Simulation summary

Compound & Symmetry & Functional & Calculated smallest vertical QP gap minus fundamental QP gap (G₀W₀ without e–h interaction) [eV] \\
\hline
Li2SiO3 & Cmc21 & G0W0@r2SCAN & 0.36 \\
Bi2Ga4O9 & Pbam & G0W0@r2SCAN & 0.03 \\
Tl2SnO3 & Pnma & G0W0@r2SCAN & 0.31 \\
monoclinic TaAuMg2O6 & P21/m & G0W0@r2SCAN & 0.17 \\